Calculated properties

When CO2 in P42/mnm (at 4 GPa) is calculated with DSH, the calculated band gap is 11.45 eV.
When As3SbSTe5 in R3m is calculated with rev-vdW-DF2 (remark: doubtful: the gap is so narrow that the bands may be crossed or inverted), the calculated band gap is 0.05 eV.
We ran DD-RSH-CAM on K2CdTiO4 in I-4 and found that its calculated band gap is 6.39 eV.
We ran BEEF-vdW on Cd4Au in I4/m (on the lattice of AuAg4) and found that its calculated band gap is 0.00 eV.
We ran r2SCAN on CuRbF6 in R-3 (on the lattice of CsCuF6) (remark: doubtful: two programs disagree under PBEsol) and found that its calculated band gap is 1.25 eV.
When AlFe3Ti2 in P4/mmm is calculated with HSE06, the calculated band gap is 0.00 eV.
We ran LDA on PtCr in Pmma (remark: not the ground state; doubtful) and found that its calculated band gap is 0.00 eV.
We ran RS-DDH on ZrLi2Br6 in P-31m and found that its calculated band gap is 4.55 eV.
When In5AsSb4 in R-3m (at 6 GPa) is calculated with rSCAN, the calculated band gap is 0.00 eV.
When Al3GaO4 in C2 (+2% biaxial strain in the (001) plane) is calculated with PBEsol, the calculated band gap is 2.25 eV.
We ran PBEsol on Al5Ni3IrRu in P-1 (P-1 order with 67% unlike pairs) and found that its calculated band gap is 0.00 eV.
When GaIn3Zn2Mg12 in P-6 (+3% biaxial strain in the (10-10) plane) is calculated with r2SCAN, the calculated band gap is 0.00 eV.